DFT results

* SrCaSiGeN2 (Pm): PBEsol formation energy -0.76 eV per atom
* Nb2WCrC2 (No. 99): PET-OMat-S (machine-learned potential) formation energy -0.34 eV per atom
* LaNbO4 (Cmc21): r²SCAN formation energy -3.39 eV per atom
* RhCoCu2Al6 (No. 156): r²SCAN formation energy -0.47 eV per atom
* VCrMnGe (No. 216): r2SCAN+rVV10 (remark: doubtful: it includes the strain energy of another functional's geometry) formation energy -0.20 eV per atom
* TiWCo4Ru2Al4 (No. 25): PBEsol formation energy -0.50 eV per atom
* Ti8Ru6CuAg (No. 42): PET-OMat-S (machine-learned potential) formation energy -0.50 eV per atom
* Ca2IrRhSi2 (P21/m): LDA (remark: doubtful: it includes the strain energy of another functional's geometry) formation energy -0.90 eV per atom
* Na2LiRhH6 (No. 225): PBEsol formation energy -0.39 eV per atom
* Sb3AsP12 (No. 160): HSE06+D3(BJ) (remark: doubtful: it includes the strain energy of another functional's geometry) formation energy 0.22 eV per atom
* TaW2B4 (No. 71): rev-vdW-DF2 (remark: doubtful: it includes the strain energy of another functional's geometry) formation energy -0.51 eV per atom
* Mn4CoPd2Ni (No. 139): MACE-MPA-0 (machine-learned potential) formation energy -0.06 eV per atom
* Ta4Nb4Pb (No. 44): r²SCAN formation energy 0.06 eV per atom
* RbLaSe2 (No. 166): r2SCAN+D3(BJ) formation energy -2.11 eV per atom
* Hf3C2 (No. 166): MS-PBEl (remark: doubtful: it includes the strain energy of another functional's geometry) formation energy -0.83 eV per atom
* YNi2Al2 (No. 139): PBEsol formation energy -0.59 eV per atom